B3LYP-D4/C-PCM with 12 explicit outer waters predicts that aqueous [Co(NH3)2(OH)(H2O)3]⁺ (octahedral, quartet) has an average Co–NH3 bond length of 2.158 Å, a d_avg(Co–OH) of 2.068 Å, a d_avg(Co–OH₂) of 2.196 Å, a number of solute–H···OH₂ hydrogen bonds to the outer waters of 6 and a H-bond count with outer waters (solute as acceptor) of 4. B3LYP-D4/C-PCM with 12 explicit outer waters gives aqueous [Co(NH3)4(OH)(H2O)]²⁺ (octahedral, singlet) an average Co–NH3 bond length of 1.963 Å, a d_avg(Co–OH) of 1.909 Å, a d_avg(Co–OH₂) of 1.985 Å, a number of solute–H···OH₂ hydrogen bonds to the outer waters of 9 and a H-bond count with outer waters (solute as acceptor) of 2. B3LYP-D4/C-PCM with 12 explicit outer waters predicts that the aqueous [Co(NH₃)₅(H₂O)]³⁺ ion (octahedral, singlet) has an average Co–NH3 bond length of 1.966 Å, a d_avg(Co–OH₂) of 1.977 Å, a number of solute–H···OH₂ hydrogen bonds to the outer waters of 13 and a H-bond count with outer waters (solute as acceptor) of 0.00.